DFT results

Within LAK on r2SCAN geometries, a Zn atom (bonded to 4 O; 3.67 Å from the defect) at an O vacancy holding one H (charge +1; as H on metal; the missing O was bonded to 2 In and 2 Zn; nearest metals Zn at 1.7 Å, In at 2.3 Å, Zn at 2.4 Å, In at 2.8 Å and Zn at 4.3 Å) in amorphous InGaZnO4 of low density (5.24 g/cm³) (remark: such values missed their lab check; a learned potential made the glass; includes a lasting rearrangement of the glass) is found to have a QCC C_Q for Zn-67 of 37.9 MHz.